When zinc-blende MgSe (+2.4% biaxial strain in the (111) plane, other dimensions held) is calculated with r2SCAN, the avg. NN distance rNN is 2.599 Å, the shortest center-to-vertex distance in the Mg coordination polyhedron is 2.599 Å and the first-shell Mg bond distance (max.) is 2.618 Å.

When orthorhombic Re2CoSn3 [Cmmm] (on the lattice of Mn2CoSn3) is calculated with HSE06, the magnetization M is 0.51 μ_B/atom.